First-principles data

At the optB88-vdW on rev-vdW-DF2 geometries level, an ordered monolayer of the silanetriol C18H40O3Si (O-H* + R-Si(OH)3 → O-Si(OH)2R* + H2O, R = octadecyl) on hydroxylated α-Al₂O₃(11̄02) (terminal OH: 4.1 per nm², bridging OH: 4.1 per nm²) (4.11 molecules per nm², 1 per cell) (remark: not checked against measurements; the silanes aren't cross-linked) shows an energy change per molecule on reaction of the gas with the uncoated surface (negative if energy is released) of -3.87 eV. According to r²SCAN+rVV10 on rev-vdW-DF2 geometries, an ordered monolayer of the amine C18H39N (R-NH2 → RNH2*, R = octadecyl) on bare rutile TiO₂(110) (5.23 molecules per nm², 2 per cell) (remark: not checked against measurements; sensitive to the slab's thickness; not every molecule is bonded to the surface) has an energy change per molecule on reaction of the gas with the uncoated surface (negative if energy is released) of -2.51 eV. According to rev-vdW-DF2, an ordered monolayer of the amine C12H27N (R-NH2 → RNH2*, R = dodecyl) on bare Ni(111) (5.5 molecules per nm², 2 per cell) (remark: not checked against measurements) has an energy change per molecule on reaction of the gas with the uncoated surface (negative if energy is released) of -1.67 eV, a grafting energy per unit area from the vapour onto the ungrafted surface (negative = favourable) of -9.2 eV/nm² and a WF of the uncoated surface of 5.37 eV. At the BEEF-vdW on rev-vdW-DF2 geometries level, an ordered monolayer of the thiol C12H23F3S (R-SH → RS* + H*, R = 12,12,12-trifluorododecyl, H* on a surface anion) on bare m-ZrO₂(1̄11) surface (2.25 molecules per nm², 1 per cell) (remark: not checked against measurements) shows an energy change per molecule on reaction of the gas with the uncoated surface (negative if energy is released) of -1.87 eV.